hybrid DFT (HSE06) run on wurtzite AlN in P63mc, Ni on Al's site, charge -1, 2 unpaired electrons (remark: from a small supercell, whose images affect the defect strongly; the force constants are rough) finished: stretching force constant between Ni and N (the 2 nearest N) = 6.7 eV/Å², stretching force constant between Ni and N (the 3rd nearest N) = 4.8 eV/Å², stretching force constant between Ni and N (the 4th nearest N) = 5.6 eV/Å²